| crystal | case | theory | remark | shift on doping of the fourth-lowest level into which the conduction band edge splits (minority spin) [eV] | spectral weight of the fourth-lowest level into which the conduction band edge splits (minority spin) [%] |
|---|---|---|---|---|---|
| heavily Zn-doped 4H-SiC (P6_3mc) with 6.25% substitution on the Si sublattice (3.0×10²¹ cm⁻³) | ordered array of neutral impurities on hexagonal (h) sites, 4 nearest-neighbor C, pure host's r2SCAN lattice, local symmetry 3m, spin-orbit coupling neglected | HSE06 on r2SCAN geometries | not checked against measurements; another form is close in energy, and other methods may prefer it; its carriers are neither clearly free nor bound | 0.664 | 9 |
| heavily Mn-doped 4H-SiC (P6_3mc) with 6.25% substitution on the C sublattice (3.0×10²¹ cm⁻³) | supercell with periodic neutral dopants, hexagonal site, 4 nearest-neighbour Si, lattice vectors of the undoped host (r2SCAN), site symmetry m, scalar-relativistic (no SOC) | TASK on r2SCAN geometries | not checked against measurements; another form is close in energy, and other methods may prefer it; the conduction band edge is ill-defined | 0.538 | 8 |